First-principles data

Q: What does r²SCAN with HSE06 band edges give for Al substituting for Hf in HfSnSi₂O₇ [#5] (in the growth that favours it most)?
A: The formation energy with Fermi level in mid gap is 0.16 eV.